Computed values

[PBEsol] altaite (lead telluride), substitutional Sb on the Pb site (Sb_Pb), with 12.5% antimony (remark: doubtful: the moment doesn't fit the electron count, so bands are partly filled on this k-mesh): total spin magnetic moment of the cell = 0.697 μ_B, maximum atom-resolved spin moment = 0.160 μ_B
[LDA] GaB4N5 [#160], substitutional C on the N site (C_N) (site 1 of 5), with 6.67% carbon (remark: doubtful): total spin magnetic moment of the cell = 0.102 μ_B, maximum atom-resolved spin moment = 0.041 μ_B
[vdW-DF-cx] InGa3Se3S [#156], neutral Se-on-In antisite (Se_In), calculated in a cell of 32 atoms: total spin magnetic moment of the cell = 0.973 μ_B, maximum atom-resolved spin moment = 0.306 μ_B
[B3LYP] Li4Mg2SiSn [#35], neutral Si vacancy (V_Si), calculated in a cell of 32 atoms (remark: doubtful): total spin magnetic moment of the cell = 0.000 μ_B
[vdW-DF-cx] HfZrO4 [I41/a], neutral Hf vacancy, 24-atom cell: total spin magnetic moment of the cell = 0.065 μ_B, maximum atom-resolved spin moment = 0.026 μ_B
[PBE+rVV10L] Al4P2AsSb [#6], substitutional Se on the As site (Se_As), substitution level 1/4 (remark: doubtful): total spin magnetic moment of the cell = 0.165 μ_B, maximum atom-resolved spin moment = 0.015 μ_B
[PBEsol+U] magnesium metasilicate [#12], substitutional Ag on the Mg site (Ag_Mg), substitution level 1/6: total spin magnetic moment of the cell = 0.996 μ_B, maximum atom-resolved spin moment = 0.384 μ_B
[PBEsol] Na3K2F5 [R-3m], neutral H interstitial, 30-atom cell: total spin magnetic moment of the cell = 1 μ_B, maximum atom-resolved spin moment = 0.240 μ_B
[rSCAN] SbPbBiO6 [P312], neutral Sb interstitial, 27-atom cell (remark: doubtful): total spin magnetic moment of the cell = 0.000 μ_B, maximum atom-resolved spin moment = 0.000 μ_B
[HSE06] ScInN2 [#166], neutral Sc vacancy (V_Sc), calculated in a cell of 28 atoms (remark: doubtful): total spin magnetic moment of the cell = 3 μ_B
[PBEsol] aluminum selenide [#9], substitutional Sb on the Se site (Sb_Se) (site 1 of 3), with 5.56% antimony (remark: doubtful): total spin magnetic moment of the cell = 0.332 μ_B, maximum atom-resolved spin moment = 0.095 μ_B
[PBE] germanium nitride [#220], substitutional C on the N site (C_N), substitution level 1/16: total spin magnetic moment of the cell = 1 μ_B, maximum atom-resolved spin moment = 0.237 μ_B